First-principles data

Formula  System  Theory  Remark  Result
amorphous GaZnO_x (Ga/Zn = 5/1)  O atom (bonded to 2 Ga and 1 Zn; 2.80 Å from the defect) at an O vacancy (charge 0; the missing O was bonded to 2 Ga and 1 Zn; nearest metals Ga at 1.6 Å, Ga at 1.6 Å, Zn at 2.3 Å, Ga at 2.9 Å and Ga at 3.2 Å)  r2SCAN  such values missed their lab check; a learned potential made the glass  NQCC C_Q for ¹⁷O 4.85 MHz; asymmetry η_Q of the quadrupole coupling tensor 0.70
hydroxylated m-HfO₂(1̄11) with 2.3 terminal and 2.3 bridging OH groups per nm²  band of the skeletal bend at C bonded to C and two O (mixed with the skeletal bend at C bonded to C and three F; one mode per cell) at the reacting site after the step OH* + CF3COOH → O2CCF3* + H2O, 1.3 nm² cell  r2SCAN+rVV10  such values missed their lab check in r2SCAN+rVV10; the product may have lower forms  vibrational frequency in the harmonic approximation 800 1/cm; harmonic freq. (deuterated, H → D) 798 1/cm